First-principles data

1. Mo3W5 in Pmm2: r²SCAN total EPC strength λ 0.283, conduction-electron mean free path at room temperature 10.12 nm
2. CuPdScMg in F-43m: r²SCAN total EPC strength λ 0.384, conduction-electron mean free path at room temperature 7.464 nm
3. AgPt2Y2 in Immm, fixed Y2Pt2Cu cell: GGA-PBEsol total EPC strength λ 0.275, conduction-electron mean free path at room temperature 7.786 nm
4. TaTi2Ge in Fm-3m, fixed Ti2TaSn cell: GGA-PBEsol total EPC strength λ 0.528, conduction-electron mean free path at room temperature 2.650 nm
5. Ga2PdLi in Fm-3m: r²SCAN (remark: doubtful: two programs disagree under PBEsol) total EPC strength λ 0.479
6. AuPdLaCa in F-43m: r²SCAN total EPC strength λ 0.502, conduction-electron mean free path at room temperature 5.484 nm
7. TiNb2Pt in Ama2: r²SCAN total EPC strength λ 0.435, conduction-electron mean free path at room temperature 4.357 nm
8. V3CN2 in Ima2: r²SCAN total EPC strength λ 0.306, conduction-electron mean free path at room temperature 7.420 nm